Simulation summary

layer of InP on +2.5%-strained Ga3InAs4, starting with the cation plane by PBEsol → absolute barrier strain 0.560 %
layer of In2PAs on +0.25%-strained AlGaSb2, starting with the cation plane by PBEsol → absolute barrier strain 2.81 %
layer of MgCd3S3Te on −1.5%-strained GaIn3As4, starting with the cation plane by PBEsol → absolute barrier strain 1.08 %
layer of AlIn3As3Sb on +1%-strained AlGa3Sb4, starting with the cation plane by PBEsol → absolute barrier strain 1.47 %